We ran r2SCANh on TaNSe in No. 198 and found that its total magnetic moment per atom is 0.00 μB/atom. We ran r2SCAN+rVV10 on KCu2S2 in No. 139 and found that its total magnetic moment per atom is 0.00 μB/atom. We ran DFT-r2SCAN on BaPbMnO4 in No. 107 and found that its largest atomic magnetic moment is 2.41 Bohr magnetons, its saturation magnetisation μ_0M_s is 0.00 T and its FM stabilisation energy against the most favourable competing order is -24 meV per magnetic atom. We ran DFT-HSE06 on Li4GeO4 in Cmcm and found that its calculated bandgap energy is 6.23 eV. When Zr3Fe3Ga2Si in P-62m is calculated with DFT-PBE, the total magnetic moment per atom is 0.00 μB/atom. When CoP3 in Im-3 is calculated with DFT-r2SCAN, the calculated bandgap energy is 0.00 eV. When it is measured, the band gap is 0.43 eV (skutterudite, 298 K). When MgInGaTe4 in No. 82 is calculated with DFT-HSE06, the calculated bandgap energy is 2.27 eV. When CdFe2Se4 in No. 16 is calculated with r2SCAN+rVV10, the calculated direct gap Eg^dir is 1.19 eV. When MgAlPSe in No. 31 is calculated with r2SCANh, the calculated bandgap energy is 3.12 eV. We ran r2SCAN+U on FeTi2O6 in P-421m and found that its calculated bandgap energy is 0.92 eV. We ran DFT-r2SCAN on La2Be3N2 in Cmmm and found that its total magnetic moment per atom is 0.00 μB/atom. We ran DFT-PBE on Sb2O2(SO4) in No. 122 and found that its volume per atom is 20.1 Å3/atom. We ran DFT-r2SCAN on CsPd2F6 in Imma and found that its density ρ is 4.85 g cm⁻³, its energy relative to competing phases is 21 meV/atom and its cohesive energy of the solid is 3.44 eV/atom. When GdAlGeH in No. 156 is calculated with DFT-r2SCAN, the absolute H-induced volumetric strain relative to the emptied crystal is 5.0 %. When CuAlSi2As4 in No. 82 is calculated with HSEsol, the total magnetic moment per atom is 0.00 μB/atom. We ran DD-r2SCANH on CaTiF6 in No. 225 and found that its calculated bandgap energy is 11.32 eV.